First-principles data

* [Sb(C₂H₃O₂)(OH)₅]⁻(aq), octahedral, singlet, ligand bound by 1 carboxyl O; ligand, in any protonation state: acetate: ωB97M-V/SMD//B3LYP-D4 with no outer waters partial charge on Sb from IAO population analysis 2.38 e, IAO charge on the acetate ligand -0.61 e, average intrinsic atomic orbital (IAO) charge per OH ligand -0.56 e, q_IAO(most positive H) 0.398 e